Computed values

K₂ScPuO₆ (Fm-3m) by DFT-r2SCAN → m_e* 8.50 mₑ
SrGaF₅ (C2/c) by DFT-r2SCAN → m_e* 0.59 mₑ
zirconium triselenide (ZrSe₃) (Cmcm) by r²SCAN+rVV10 → m_e* 0.37 mₑ
C₂₁H₁₄NOP (P2₁) by r²SCAN+rVV10 → m_e* 23.00 mₑ
Rb2Ca2AsP (P4mm) by r²SCAN+rVV10 → m_e* 0.29 mₑ
pyrite-type SnN₂ by DFT-r2SCAN → m_e* 0.71 mₑ
NaScMo₂O₈ (P-3m1) by DFT-r2SCAN → m_e* 1.60 mₑ
Cs₄RbKBi₂ (P-6m2) by r²SCAN+rVV10 → m_e* 0.17 mₑ
Cs₂ZnTiSe₄ (Fddd) by r²SCAN+rVV10 → m_e* 2.40 mₑ
KLiScBr5 (C2/c) by r²SCAN+rVV10 → m_e* 3.00 mₑ
CsCrP₂Se₇ (C2) by r²SCAN+rVV10 → m_e* 1.10 mₑ
MgGaBO₄ (Cmcm) by DFT-r2SCAN → m_e* 0.41 mₑ
C₁₀H₁₈N₂O₃ (P2₁) by r²SCAN+rVV10 → m_e* 19.00 mₑ
Sr₂PdMoO₆ (C2/m) by DFT-r2SCAN → m_e* 0.73 mₑ
Sr₆N₃H₂Cl (P-3m1) by DFT-r2SCAN → m_e* 0.90 mₑ
Bi2Ti2O7 (Fd-3m) by DFT-r2SCAN → m_e* 1.90 mₑ
Y₃TiO₅(OH)₃ (P2₁/m) by DFT-r2SCAN → m_e* 5.90 mₑ
Cs₃LaNp₂Te₆ (C2/m) by r²SCAN+rVV10 → m_e* 0.55 mₑ
NaGaCl2F2 (Cmcm) by DFT-r2SCAN → m_e* 0.59 mₑ
Hf₂ON₂ (C2/m) by DFT-r2SCAN → m_e* 0.57 mₑ
CmHI₂ (R3m) by r²SCAN+rVV10 → m_e* 42.00 mₑ
MgTiTeO₆ (P-31c) by DFT-r2SCAN → m_e* 1.20 mₑ
CuSiAsS (R3m) by DFT-r2SCAN → m_e* 0.28 mₑ
Nb3ICl7 (P3m1) by r²SCAN+rVV10 → m_e* 6.70 mₑ
Fr₃(B₁₂H₁₂)Cl (R-3m) by DFT-r2SCAN → m_e* 0.42 mₑ
Ac₂AgPuO₈ (P-1) by DFT-r2SCAN → m_e* 1.60 mₑ
LiAc3Co2O9 (P-3m1) by r²SCAN+U → m_e* 1.40 mₑ
Ba₄GaIr₂O₁₀ (Cmc2₁) by DFT-r2SCAN → m_e* 21.00 mₑ
RbPtAtO₆ (P312) by DFT-r2SCAN → m_e* 3.60 mₑ
K₃Ca₂HgF₉ (P-3m1) by DFT-r2SCAN → m_e* 1.00 mₑ
HoUSe₄ (C2/m) by r²SCAN+rVV10 → m_e* 7.20 mₑ
KNa₃Br₄ (Cmmm) by r²SCAN+rVV10 → m_e* 0.35 mₑ